Within r²SCAN, Ba3In9Bi2 (Immm) is found to have a calculated energy gap including spin-orbit interaction of 0.00 eV.